Computed values

According to LAK on r2SCAN geometries, a Ga atom (neighbours O at 1.81, 1.86 and 1.87 Å; H at 1.69 Å; nearest metal Ga at 2.84 Å; 1.69 Å from the defect) at an O vacancy holding one H (charge 0; as H on metal; the missing O was bonded to 2 Ga and 1 Zn; nearest metals Ga at 1.7 Å, Ga at 1.8 Å, Zn at 2.0 Å, Ga at 3.5 Å and Zn at 3.6 Å) in amorphous InGaZnO_x (In/Ga/Zn molar ratio 1/3/2) (remark: not checked against measurements; a learned potential made the glass; the isotropic part lacks core polarization; this form is never the stable one in HSE06) has an isotropic hyperfine coupling a_iso of gallium-69 of -118 MHz, a smallest-magnitude ⁶⁹Ga A-tensor principal value of -96.0 MHz, a gallium-69 principal hyperfine parameter A of intermediate magnitude of -127 MHz and a largest-magnitude principal component of the gallium-69 hyperfine interaction of -131 MHz.
According to r²SCAN, a Ga atom (neighbours O at 1.80, 1.88, 1.90 and 1.94 Å; nearest metal Ga at 2.84 Å; 2.12 Å from the defect) at an O vacancy (charge +1; the missing O was bonded to 3 Ga; nearest metals Ga at 1.7 Å, Ga at 2.1 Å, Ga at 2.4 Å, Ga at 2.6 Å and Ga at 3.3 Å) in amorphous-phase Ga2O3 (remark: not checked against measurements; a learned potential made the glass; this method's Ga and In couplings were 30 to 70% too small in two measured radicals; the isotropic part lacks core polarization; this form is never the stable one in HSE06) has an isotropic hyperfine coupling a_iso of gallium-69 of 126 MHz, a smallest-magnitude ⁶⁹Ga A-tensor principal value of 110 MHz, a gallium-69 principal hyperfine parameter A of intermediate magnitude of 111 MHz and a largest-magnitude principal component of the gallium-69 hyperfine interaction of 157 MHz.
At the HSE06 on r2SCAN geometries level, a Ga atom (neighbours O at 1.86, 1.88, 1.92, 1.95 and 2.07 Å; nearest metal Zn at 2.79 Å; 4.07 Å from the defect) at an O vacancy (charge +1; the missing O was bonded to 2 Ga and 1 Zn; nearest metals Ga at 1.6 Å, Ga at 1.8 Å, Zn at 2.5 Å, Ga at 3.4 Å and Zn at 3.5 Å) in amorphous InGaZnO_x (In/Ga/Zn molar ratio 1/3/6) (remark: not checked against measurements; a learned potential made the glass; this method's Ga and In couplings were 30 to 70% too small in two measured radicals; the isotropic part lacks core polarization; this form is never the stable one in HSE06) shows an isotropic hyperfine coupling a_iso of gallium-69 of -16.3 MHz, a smallest-magnitude ⁶⁹Ga A-tensor principal value of -15.9 MHz, a gallium-69 principal hyperfine parameter A of intermediate magnitude of -16.3 MHz and a largest-magnitude principal component of the gallium-69 hyperfine interaction of -16.7 MHz.
At the HSE06 on r2SCAN geometries level, a Ga atom (neighbours O at 1.82, 1.85 and 1.87 Å; nearest metal In at 3.10 Å; 1.72 Å from the defect) with the most spin in its sphere at an O vacancy (charge +1; the missing O was bonded to 1 In, 1 Ga and 1 Zn; nearest metals Ga at 1.7 Å, In at 2.3 Å, Zn at 2.4 Å, In at 2.9 Å and Zn at 3.2 Å) in amorphous In-Ga-Zn oxide (In:Ga:Zn = 4:2:3) (remark: not checked against measurements; a learned potential made the glass; it may ionize in a larger cell; this method's Ga and In couplings were 30 to 70% too small in two measured radicals; the isotropic part lacks core polarization; this form is never the stable one in HSE06) shows an isotropic hyperfine coupling a_iso of gallium-69 of 1738 MHz, a smallest-magnitude ⁶⁹Ga A-tensor principal value of 1673 MHz, a gallium-69 principal hyperfine parameter A of intermediate magnitude of 1677 MHz and a largest-magnitude principal component of the gallium-69 hyperfine interaction of 1864 MHz.
At the HSE06 on r2SCAN geometries level, a Ga atom (neighbours O at 1.83, 1.86 and 1.87 Å; nearest metal Zn at 2.77 Å; 1.63 Å from the defect) with the most spin in its sphere at an O vacancy (charge +1; the missing O was bonded to 3 Ga; nearest metals Ga at 1.6 Å, Ga at 1.9 Å, Ga at 2.2 Å, Zn at 3.4 Å and Ga at 3.5 Å) in amorphous gallium zinc oxide with an atomic Ga:Zn ratio of 2:1 (remark: not checked against measurements; a learned potential made the glass; this method's Ga and In couplings were 30 to 70% too small in two measured radicals; the isotropic part lacks core polarization; this form is never the stable one in HSE06) shows an isotropic hyperfine coupling a_iso of gallium-69 of 1304 MHz, a smallest-magnitude ⁶⁹Ga A-tensor principal value of 1240 MHz, a gallium-69 principal hyperfine parameter A of intermediate magnitude of 1243 MHz and a largest-magnitude principal component of the gallium-69 hyperfine interaction of 1428 MHz.
At the r²SCAN level, a Ga atom (neighbours O at 1.80, 1.83, 1.88 and 1.90 Å; nearest metal Ga at 3.06 Å; 4.47 Å from the defect) at an O vacancy (charge +1; the missing O was bonded to 3 Ga; nearest metals Ga at 1.7 Å, Ga at 1.7 Å, Ga at 1.9 Å, Ga at 3.2 Å and Zn at 3.3 Å) in amorphous gallium zinc oxide with an atomic Ga:Zn ratio of 5:1 (remark: not checked against measurements; a learned potential made the glass; this method's Ga and In couplings were 30 to 70% too small in two measured radicals; the isotropic part lacks core polarization; this form is never the stable one in HSE06) shows an isotropic hyperfine coupling a_iso of gallium-69 of 193 MHz, a smallest-magnitude ⁶⁹Ga A-tensor principal value of 185 MHz, a gallium-69 principal hyperfine parameter A of intermediate magnitude of 185 MHz and a largest-magnitude principal component of the gallium-69 hyperfine interaction of 208 MHz.
According to LAK on r2SCAN geometries, a Ga atom (neighbours O at 1.80, 1.83 and 1.90 Å; H at 1.68 Å; nearest metal Zn at 3.16 Å; 1.68 Å from the defect) at an O vacancy holding one H (charge 0; as H on metal; the missing O was bonded to 2 In, 1 Ga and 1 Zn; nearest metals Ga at 2.0 Å, In at 2.1 Å, In at 2.2 Å, Zn at 2.4 Å and In at 3.4 Å) in amorphous InGaZnO_x (In/Ga/Zn molar ratio 5/1/3) (remark: not checked against measurements; a learned potential made the glass; the isotropic part lacks core polarization; this form is never the stable one in HSE06) has an isotropic hyperfine coupling a_iso of gallium-69 of 97.0 MHz, a smallest-magnitude ⁶⁹Ga A-tensor principal value of 86.0 MHz, a gallium-69 principal hyperfine parameter A of intermediate magnitude of 87.0 MHz and a largest-magnitude principal component of the gallium-69 hyperfine interaction of 117 MHz.
According to HSE06 on r2SCAN geometries, a Ga atom (neighbours O at 1.80, 1.83 and 1.85 Å; nearest metal Ga at 2.89 Å; 2.4 Å from the defect) with the most spin in its sphere at an O vacancy holding one H (charge 0; as H on metal; the missing O was bonded to 3 Ga; nearest metals Ga at 1.8 Å, Ga at 1.8 Å, Ga at 2.4 Å, Ga at 3.4 Å and Ga at 3.5 Å) in amorphous indium gallium oxide with an atomic In:Ga ratio of 1:5 (remark: not checked against measurements; a learned potential made the glass; this method's Ga and In couplings were 30 to 70% too small in two measured radicals; the isotropic part lacks core polarization; this form is never the stable one in HSE06) has an isotropic hyperfine coupling a_iso of gallium-69 of 1079 MHz, a smallest-magnitude ⁶⁹Ga A-tensor principal value of 1013 MHz, a gallium-69 principal hyperfine parameter A of intermediate magnitude of 1015 MHz and a largest-magnitude principal component of the gallium-69 hyperfine interaction of 1210 MHz.
At the LAK on r2SCAN geometries level, a Ga atom (neighbours O at 1.80, 1.85 and 1.86 Å; H at 1.63 Å; nearest metal Ga at 3.07 Å; 1.63 Å from the defect) at an O vacancy holding one H (charge 0; as H on metal; the missing O was bonded to 1 In and 2 Ga; nearest metals Ga at 1.9 Å, In at 1.9 Å, Ga at 2.1 Å, Ga at 3.1 Å and Ga at 3.6 Å) in amorphous In-Ga-Zn oxide (In:Ga:Zn = 2:3:1) (remark: not checked against measurements; a learned potential made the glass; the isotropic part lacks core polarization; this form is never the stable one in HSE06) shows an isotropic hyperfine coupling a_iso of gallium-69 of 687 MHz, a smallest-magnitude ⁶⁹Ga A-tensor principal value of 653 MHz, a gallium-69 principal hyperfine parameter A of intermediate magnitude of 654 MHz and a largest-magnitude principal component of the gallium-69 hyperfine interaction of 753 MHz.
According to LAK on r2SCAN geometries, a Ga atom (neighbours O at 1.86, 1.89 and 1.91 Å; nearest metal Ga at 3.13 Å; 1.99 Å from the defect) with the most spin in its sphere at an O vacancy (charge +1; the missing O was bonded to 3 Ga; nearest metals Ga at 2.0 Å, Ga at 2.0 Å, Ga at 2.4 Å, In at 3.4 Å and Ga at 3.7 Å) in amorphous indium gallium oxide with an atomic In:Ga ratio of 1:1 (remark: not checked against measurements; a learned potential made the glass; it may ionize in a larger cell; the isotropic part lacks core polarization; this form is never the stable one in HSE06) has an isotropic hyperfine coupling a_iso of gallium-69 of 3628 MHz, a smallest-magnitude ⁶⁹Ga A-tensor principal value of 3551 MHz, a gallium-69 principal hyperfine parameter A of intermediate magnitude of 3551 MHz and a largest-magnitude principal component of the gallium-69 hyperfine interaction of 3781 MHz.
At the HSE06 on r2SCAN geometries level, a Ga atom (neighbours O at 1.79, 1.86, 1.86 and 1.89 Å; nearest metal Ga at 3.10 Å; 3.91 Å from the defect) at an O vacancy (charge +1; the missing O was bonded to 3 Ga; nearest metals Ga at 1.6 Å, Ga at 1.9 Å, Ga at 2.2 Å, In at 3.2 Å and Ga at 3.7 Å) in amorphous indium gallium oxide with an atomic In:Ga ratio of 1:2 (remark: not checked against measurements; a learned potential made the glass; this method's Ga and In couplings were 30 to 70% too small in two measured radicals; the isotropic part lacks core polarization; this form is never the stable one in HSE06) shows an isotropic hyperfine coupling a_iso of gallium-69 of 72.1 MHz, a smallest-magnitude ⁶⁹Ga A-tensor principal value of 69.1 MHz, a gallium-69 principal hyperfine parameter A of intermediate magnitude of 69.3 MHz and a largest-magnitude principal component of the gallium-69 hyperfine interaction of 78.0 MHz.
According to HSE06 on r2SCAN geometries, a Ga atom (neighbours O at 1.79, 1.86, 1.91 and 1.93 Å; nearest metal Zn at 2.88 Å; 3.27 Å from the defect) at interstitial H (charge 0; as H on metal; nearest metals Zn at 1.7 Å, Zn at 2.0 Å, In at 3.1 Å, Ga at 3.1 Å and Zn at 3.3 Å) in amorphous InGaZnO_x (In/Ga/Zn molar ratio 2/1/2) (remark: a learned potential made the glass; the structure isn't a minimum in HSE06; this method's Ga and In couplings were 30 to 70% too small in two measured radicals; the isotropic part lacks core polarization; this form is never the stable one in HSE06) has an isotropic hyperfine coupling a_iso of gallium-69 of -31.3 MHz, a smallest-magnitude ⁶⁹Ga A-tensor principal value of -30.4 MHz, a gallium-69 principal hyperfine parameter A of intermediate magnitude of -31.2 MHz and a largest-magnitude principal component of the gallium-69 hyperfine interaction of -32.3 MHz.